Simulation summary

DFT (r2SCAN) gives the strontium indium zirconium oxide Sr2InZrO6 (#14) (remark: metallic, and in good metals electrons carry most of the heat) a bulk modulus divided by modulus of rigidity of 2.30, a longitudinal speed of sound of 6.10 km s⁻¹, a transverse speed of sound of 3.20 km s⁻¹, an average acoustic velocity of 3.58 km s⁻¹, a Debye temperature T<sub>D</sub> of 441 K and a minimum lattice contribution to the thermal conductivity of 1.2 W/mK.
DFT (r2SCAN) gives TiCoGe (#189) (remark: metallic, and in good metals electrons carry most of the heat) a bulk modulus divided by modulus of rigidity of 1.96, a longitudinal speed of sound of 6.23 km s⁻¹, a transverse speed of sound of 3.44 km s⁻¹, an average acoustic velocity of 3.83 km s⁻¹, a Debye temperature T<sub>D</sub> of 477 K and a minimum lattice contribution to the thermal conductivity of 1.3 W/mK.
DFT (r2SCAN) gives Hf<sub>2</sub>AuAl<sub>3</sub> (#166) (remark: metallic, and in good metals electrons carry most of the heat) a bulk modulus divided by modulus of rigidity of 1.49, a longitudinal speed of sound of 5.13 km s⁻¹, a transverse speed of sound of 3.05 km s⁻¹, an average acoustic velocity of 3.38 km s⁻¹, a Debye temperature T<sub>D</sub> of 389 K and a minimum lattice contribution to the thermal conductivity of 0.94 W/mK.
DFT (r2SCAN) gives Zr<sub>3</sub>TiAs<sub>2</sub>P<sub>2</sub> (#156) (remark: metallic, and in good metals electrons carry most of the heat) a bulk modulus divided by modulus of rigidity of 1.62, a longitudinal speed of sound of 6.43 km s⁻¹, a transverse speed of sound of 3.74 km s⁻¹, an average acoustic velocity of 4.15 km s⁻¹, a Debye temperature T<sub>D</sub> of 466 K and a minimum lattice contribution to the thermal conductivity of 1.1 W/mK.
DFT (r2SCAN) gives Nb<sub>6</sub>Mo<sub>5</sub>Al (#71) (remark: metallic, and in good metals electrons carry most of the heat) a bulk modulus divided by modulus of rigidity of 2.67, a longitudinal speed of sound of 5.98 km s⁻¹, a transverse speed of sound of 2.99 km s⁻¹, an average acoustic velocity of 3.35 km s⁻¹, a Debye temperature T<sub>D</sub> of 390 K and a minimum lattice contribution to the thermal conductivity of 1.0 W/mK.
r2SCAN+rVV10 predicts that Y<sub>4</sub>CSb<sub>2</sub> (#139) (remark: metallic, and in good metals electrons carry most of the heat) has a bulk modulus divided by modulus of rigidity of 2.09, a longitudinal speed of sound of 4.64 km s⁻¹, a transverse speed of sound of 2.51 km s⁻¹, an average acoustic velocity of 2.80 km s⁻¹, a Debye temperature T<sub>D</sub> of 283 K and a minimum lattice contribution to the thermal conductivity of 0.62 W/mK.
r2SCAN+rVV10 predicts that PdBi<sub>4</sub> (#125) (remark: metallic, and in good metals electrons carry most of the heat) has a bulk modulus divided by modulus of rigidity of 4.81, a longitudinal speed of sound of 2.70 km s⁻¹, a transverse speed of sound of 1.09 km s⁻¹, an average acoustic velocity of 1.24 km s⁻¹, a Debye temperature T<sub>D</sub> of 121 K and a minimum lattice contribution to the thermal conductivity of 0.30 W/mK.
r2SCAN+rVV10 gives HoSI (Pmmn) a bulk modulus divided by modulus of rigidity of 1.42, a longitudinal speed of sound of 2.85 km s⁻¹, a transverse speed of sound of 1.72 km s⁻¹, an average acoustic velocity of 1.90 km s⁻¹, a Debye temperature T<sub>D</sub> of 176 K and a minimum lattice contribution to the thermal conductivity of 0.34 W/mK.
r2SCAN+U+rVV10 gives MnCr<sub>2</sub>O<sub>8</sub> (#147) a bulk modulus divided by modulus of rigidity of 1.09, a longitudinal speed of sound of 4.52 km s⁻¹, a transverse speed of sound of 2.90 km s⁻¹, an average acoustic velocity of 3.18 km s⁻¹, a Debye temperature T<sub>D</sub> of 404 K and a minimum lattice contribution to the thermal conductivity of 1.0 W/mK.
DFT (r2SCAN) predicts that MgCoGa (#74) (remark: metallic, and in good metals electrons carry most of the heat) has a bulk modulus divided by modulus of rigidity of 1.46, a longitudinal speed of sound of 5.86 km s⁻¹, a transverse speed of sound of 3.51 km s⁻¹, an average acoustic velocity of 3.88 km s⁻¹, a Debye temperature T<sub>D</sub> of 472 K and a minimum lattice contribution to the thermal conductivity of 1.2 W/mK.
DFT (r2SCAN) predicts that IrF<sub>4</sub> (#19) has a bulk modulus divided by modulus of rigidity of 1.71, a longitudinal speed of sound of 3.34 km s⁻¹, a transverse speed of sound of 1.91 km s⁻¹, an average acoustic velocity of 2.13 km s⁻¹, a Debye temperature T<sub>D</sub> of 273 K and a minimum lattice contribution to the thermal conductivity of 0.74 W/mK.
DFT (r2SCAN) gives TbBe<sub>13</sub> (#226) (remark: metallic, and in good metals electrons carry most of the heat) a bulk modulus divided by modulus of rigidity of 0.86, a longitudinal speed of sound of 9.17 km s⁻¹, a transverse speed of sound of 6.19 km s⁻¹, an average acoustic velocity of 6.75 km s⁻¹, a Debye temperature T<sub>D</sub> of 950 K and a minimum lattice contribution to the thermal conductivity of 2.7 W/mK.